First-principles data

S3SeZn4 in P-43m, Ar interstitial (Ar_i), chemically ordered alloy / r2SCAN / distance from the Ar atom to its nearest neighbour, Zn (charge +2) 2.65 Å / distance from the Ar atom to its nearest neighbour, Zn (charge 0) 2.43 Å